DFT results

HSE06 hybrid DFT predicts that SrBi7V8O32 [P1] has a computed electronic band gap of 1.18 eV.

r2SCAN meta-GGA predicts that Cs8Zr4Ti12O35Te [P1] has a computed electronic band gap of 2.38 eV.

HSE06 hybrid DFT gives La3Bi5O8I4Br4 [Cmm2] a computed electronic band gap of 3.12 eV.

HSE06 hybrid DFT predicts that SrLaZnSbO6 [P21] has a computed electronic band gap of 4.35 eV.